We ran r²SCAN on Ti<sub>3</sub>NbC<sub>2</sub> in R-3m, no. 166 and found that its stiffness coefficient c<sub>11</sub> is 327 GPa, its stiffness coefficient c<sub>12</sub> is 102 GPa, its stiffness coefficient c<sub>13</sub> is 79.4 GPa, its stiffness coefficient c<sub>33</sub> is 269 GPa, its stiffness coefficient c<sub>44</sub> is 18.3 GPa and its stiffness coefficient c<sub>14</sub> is 39.9 GPa.